With r²SCAN+rVV10, we obtain for the rhombohedral AlF₃(101̄4)/monoclinic As₂S₃(010) interface an interface separation energy of 0.21 J m⁻², a minimum distance across the interface d_min of 2.98 angstrom and an interface dipole barrier of 0.36 eV.

Calculations on the tetragonal YSi₂(001)/cubic ZnSe(100) interface with r²SCAN+rVV10 yield a minimum distance across the interface d_min of 2.36 angstrom and an interface dipole barrier of -1.41 eV.

Calculations on the hexagonal Pt₂B(0001)/cubic ZnS(110) interface with r²SCAN+rVV10 yield a minimum distance across the interface d_min of 2.38 angstrom and an interface dipole barrier of 0.44 eV.

Calculations on I-42d CuBSe2(101) on P42/nmc HfO2(100) with r²SCAN+rVV10 with HSE06 band edges yield a VBM of the film relative to the substrate of 3.01 eV and a CBM of the film relative to the substrate of -0.95 eV.

Calculations on a Ta₅B₆/c-BN(001) stack with r2SCAN yield an interface energy per unit area of 4.42 J m⁻².

Calculations on a VIr/Si(100) stack with r²SCAN with HSE06 band edges (remark: this method failed its lab check) yield a Schottky barrier Φn of 0.57 eV and a Schottky barrier Φp of 0.55 eV.

Calculations on the rhombohedral Bi₂Se₃(0001)/orthorhombic CaSO₄(100) interface with r²SCAN+rVV10 yield an interface separation energy of 0.24 J m⁻², a minimum distance across the interface d_min of 3.09 angstrom and an interface dipole barrier of -0.15 eV.

With r2SCAN, we obtain for interfacial tin impurity on silicon lattice sites, epitaxial NiSi₂(111) on Si(111), type B (1.95 × 10¹⁴ atoms per square centimeter) (remark: an idealized interface; this method failed its lab check) an energy at the Si site in bulk NiSi₂ relative to the main interface site of 0.83 eV.

Calculations on Pm-3m FeCo(110) on P42/mnm GeO2(110) with r²SCAN+rVV10 yield a minimum distance across the interface d_min of 1.95 angstrom and an interface dipole barrier of -1.32 eV.

Calculations on monolayer HfSSe stacked on monolayer WS₂ with r²SCAN+rVV10 with HSE06 band edges (remark: this method failed a lab check: barrier for holes) yield a VBM of the bottom layer relative to the top layer of 0.340 eV.

Calculations on the orthorhombic ScAlN₂(010) [wurtzite (10-10)]/cubic SrO(100) interface with r²SCAN+rVV10 yield an interface separation energy of 1.15 J m⁻², a minimum distance across the interface d_min of 2.20 angstrom and an interface dipole barrier of 1.72 eV.

With r²SCAN+rVV10, we obtain for the cubic Nb(100)/orthorhombic Si₂CN₄(100) interface a minimum distance across the interface d_min of 2.22 angstrom and an interface dipole barrier of -1.19 eV.